We ran r2SCAN+rVV10 on the system of one HF molecule and an unsupported graphene layer with a naphthalene-like C10 unit cut out and each of the 8 rim atoms functionalized with one H (physisorbed) and found that its minimum distance between F of the molecule and H of the sheet is 2.49 Å, its F-H bond length in the molecule is 0.938 Å, its maximal single-atom displacement in the host sheet is 0.73 Å and its total spin moment Ms is 0.00 μB.